DFT results

At the rev-vdW-DF2 level, MoOCl2 on Si-terminated tetragonal MoSi2(112) with 12.1 preadsorbed O atoms per nm² (surface cell area 1.24 nm²) (remark: the surface itself rearranges; the layer rearranges into a higher form than its reference, and a lower one may exist; an adsorbed state may be short-lived; the layer has a lower arrangement that the search missed; may include a further rebuilding of the surface) shows a net Bader charge of the adsorbate of -1.80 e, a Δφ on adsorption of -0.06 eV and a maximum harmonic vibrational wavenumber of the adsorbate of 628 cm^-1.
According to r²SCAN, a Si dangling bond back-bonded to three Si atoms near the Si2N2O/Si(001) interface (1.0 Å into the Si from interface 2, total charge 0, reaction: Si-H → bare Si + H in a nearby bond) (remark: one path at one site in one model; only H's modes are counted; the same calculation in HSE06 missed its lab check) has a ZPE correction to the forward barrier (H) of -0.067 eV, a forward-barrier shift from zero-point motion with deuterium of -0.047 eV, a ΔZPE‡_rev (H) of -0.056 eV, a ZPVE correction to the reverse reaction barrier with D of -0.039 eV, a zero-point vibrational energy (ZPVE) correction to the energy of reaction, with H of -0.011 eV and a ZPE correction to the reaction energy (D) of -0.008 eV.
At the r2SCAN+rVV10 + harmonic transition-state theory on rescaled r2SCAN geometries and vibrations level, diffusion of interstitial argon in TiN (titanium nitride) in #225 (at the energy minimum Ar displaces one N atom and sits on its lattice site) (remark: not checked against measurements; the small cell strains the interstitial, raising its energy; the small cell strains the saddle, raising its energy; most of the impurity would be trapped at vacancies, so a measured diffusivity would be lower) shows a log₁₀[D(100 °C)/(m² s⁻¹)] of -29.0, a log₁₀[D(400 °C)/(m² s⁻¹)] of -19.6, a log₁₀[D(800 °C)/(m² s⁻¹)] of -15.2, an activation energy for diffusion from the Arrhenius slope at 400 °C of 1.56 eV and a log10 of the diffusion pre-exponential factor D0 (m²/s) at 400 °C of -7.9.
At the LAK + Landauer transport level, interstitial carbon in the asymmetric Σ75 52.2° grain boundary (3 -4 0)/(2 -11 10) of body-centred cubic tungsten (site 96 of 135, sorted from most to least stable with an ML potential, 0.66 solute atoms nm⁻²) (remark: the same calculation in r2SCAN missed its lab check on pure metals' clean boundaries) shows a ΔRA relative to the clean boundary of -0.026 fΩ m², a specific resistance of 1.98 fΩ m², a mean electron reflectivity seen from the (3 -4 0) grain of 58.5 %, a mean electron reflectivity seen from the (2 -11 10) grain of 58.3 % and a Landauer–Büttiker conductance per unit area of 0.2950 ×10¹⁵ S/m².
At the PBE0-D3(BJ)//ωB97X-D3(BJ) level, the gas-phase dissociative ionization e⁻ + BH3(PMe3) → BH3 + PMe3⁺ + 2 e⁻ (remark: not checked against measurements) shows a thermodynamic threshold energy at 0 K of 9.45 eV.
According to r2SCAN-D4//ωB97X-D3(BJ), the gas-phase dissociative electron attachment e⁻ + SnMe(OMe) → Sn(OMe) + CH3⁻ (remark: not checked against measurements) has a thermodynamic threshold energy at 0 K of 2.42 eV.
At the harmonic transition-state theory on optB88-vdW//rev-vdW-DF2 level, CHCHCHCHCH* → CHCHCHCCH* + H* on Cu(111) (remark: the same calculation in rev-vdW-DF2 missed its lab check on barriers; the barrier may be too low, as DFT didn't follow the whole path) shows a log10 of the rate constant of the forward reaction in s⁻¹ at 200 °C of 1.1, a log10 of the rate constant of the forward reaction in s⁻¹ at 300 °C of 3.3, a log10 of the rate constant of the forward reaction in s⁻¹ at 400 °C of 4.9 and a base-10 logarithm of the per-site reverse rate constant in s⁻¹ at 300 °C and unit coverages of 5.7.
According to rev-vdW-DF2, the surface reaction CH3CH(ads) + O(ads) → CH2CH(ads) + OH(ads) on Ir(111) (remark: this method missed its lab check) has an Ea relative to separately adsorbed reactants of 1.07 eV.
At the ωB97X-D3(BJ) level, gaseous SiCl2(CO)⁻ (doublet, anion of: carbonyldichlorosilicon) shows a Si–Cl distance (center to ligand) of 2.176 Å, a Si–C separation of 2.062 Å, a narrowest C–Si–Cl angle of 91 °, a maximum C-Si-Cl angle of 94 ° and a ∠Cl–Si–Cl of 99 °.
According to r2SCAN+rVV10, Hf-site Al at the (011) head-to-tail 90° domain boundary in ferroelectric Pca21 HfO2 (twinning operation (a,c,b) with b and c exchanged, wall area per defect 74 Å², defect charge state -1, at (x, y, z) = (0, 0, 0) in the nonpolar parent cell, oxygen not exiting its cation tetrahedron during wall migration) (remark: not checked against measurements; the periodic cell distorts the wall's potential step; the wall slides freely from some places; uncorrected for its images' field, which can attract the wall) has an Eb (wall step through the defect, easier direction) of 0.001 eV, a barrier to the wall stepping through the defect in the less favourable direction of 0.259 eV, a ΔE_barrier for the DW to pass the defect, overall, easier direction of 0.395 eV and an overall energy barrier for the domain wall to pass the defect, harder direction of 0.432 eV.
According to HSE06 ΔSCF on r2SCAN+rVV10 geometries, a C atom (in C6H18N3Zr; bonded to 3 H and N; one of 6 alike) of the adsorbed product of the step Si-H* + Zr(NMe2)4 → Si-Zr(NMe2)3* + HNMe2 on Si0.5Ge0.5(100)-(2×1), with one H on each dimer atom (coverage 0.82 per nm²) (remark: its lab check passed, but had no case like this; one random arrangement of the alloy; the product may have lower forms) has a C 1s binding energy (referenced to the vacuum level of the adsorbate-free surface, calibrated to one measured line) of 290.89 eV.
At the rev-vdW-DF2//r2SCAN+rVV10 level, the reaction InBr2* + F* + HBr(g) → InBr3* + HF(g) at a top In atom (originally bonded to 6 F) on InF3(01-12) (1.17 nm² surface cell) (remark: not checked against measurements; a state may be metastable) shows a ΔE_rxn for the ligand-uptake step of -0.03 eV.